Computed values

We ran PBEsol on wurtzite Al0.67Sc0.33N with B on 4.17% of the cation sites (stress-free, one quasi-random Al30Sc16B2N48 cell, single domain) (remark: the same calculation in r2SCAN+rVV10 missed its lab check) and found that its d$_{33}$ is 34.2 pm/V, its d$_{31}$ is -12.3 pm/V, its d$_{15}$ is -2.4 pm/V and its d33,f (clamped film, along c) is 16.41 pm/V.
We ran r2SCAN+rVV10 on the 180° domain wall on (31-40) in wurtzite ZnO (an IDB* with a kink every 3½ cells, whose step moves those kinks, at -4% biaxial strain across the polar axis) (remark: this method missed its lab check) and found that its excess thickness due to the domain wall is 10 pm.
When a C atom (in a molecule with no bond to the surface; bonded to 3 H and C; C-C 1.53 Å; one of 2 alike) of intact adsorbed Zr(NEtMe)4 on amorphous SiO$_2$ surface at a coverage of 4.1 OH per nm² (θ = 0.69 nm⁻²) is calculated with r2SCAN+rVV10 (remark: one small patch, and a learned potential made the glass; the surface is metastable, as it has a lower form; at best metastable, as a reacted form is lower), the bond length d(C-H) is 1.09 angstrom and the height h above the top non-H atom of the adsorbate-free slab is 5.4 angstrom.
When a surface Al atom (bonded to 3 O, and to I of the adsorbate; 0.6 Å above the adsorbate-free surface's top heavy atom; one of 2 alike) beside reacted SiH2I2 (split into SiH (on O), H (on Al) and 2 × I (on Al)) on clean (0001)-oriented α-Al$_2$O$_3$ surface (θ = 0.73 nm⁻²) is calculated with PBEsol ΔSCF on r2SCAN+rVV10 geometries (remark: its lab check passed, but had no case like this; its calibration, in a metal, may not carry over; other products may be lower), the aluminum 2p3/2 ionisation energy referred to the adsorbate-free surface's vacuum level after calibration against a single measured line is 78.11 eV.